Computed values

formula & symmetry & functional & magnetization M [Bohr magnetons per atom] \\
\hline
CaMnInO4 & P21 & r2SCAN+U+rVV10 & 0.00 \\
chalcopyrite BeGeN$_2$ & - & GGA-PBE & 0.00 \\
CsNa2BP2 & I4/mmm & r2SCAN meta-GGA & 0.00 \\
orthorhombic CrTaF$_7$ & Imma & r2SCAN+rVV10 & 0.00 \\